First-principles data

Crystal; Space group; System; Theory; Remark; Defect formation enthalpy ΔH_f [eV]
Ag2Cu(NO3)4; P-1, triclinic; neutral vacant oxygen site, Wyckoff position 2i (0.14, 0.21, 0.92), O-rich limit; r2SCAN meta-GGA; -; 1.04
CuBS2; I-42d, tetragonal; neutral vacant sulfur site, sulfur-rich environment; r2SCAN meta-GGA; ends as Cu on S's site beside a vacancy of Cu; 3.06
MnFe3Co4; Im-3m; neutral Mn vacancy, Mn-rich; r2SCAN meta-GGA; ends as Co on Mn's site beside a vacancy of Co; 2.75
Zn2SiO4-III; Pnma; neutral Si vacancy, Si-rich; r2SCAN meta-GGA; -; 13.59
Gd3YO6; R-3, rhombohedral; neutral vacant yttrium site, 3a site (0, 0, 0), Y-rich conditions; r2SCAN meta-GGA; -; 13.57
Ti7VN8; Fm-3m; neutral N vacancy, site 24e at 0.25 0 0, N-rich; r2SCAN meta-GGA; -; 2.96
CaAuIn; Pnma; neutral Ca vacancy, Ca-rich; r2SCAN meta-GGA; -; 2.50
ZrCu12; I4/mmm, tetragonal; neutral vacant copper site, 8f (0.25, 0.25, 0.25), under copper-rich growth conditions; r2SCAN meta-GGA; -; 0.90